Calculated properties

DFT-LDA run on Pb₃Se₂Te in C2/c finished: theoretical smallest direct gap = 0.411 eV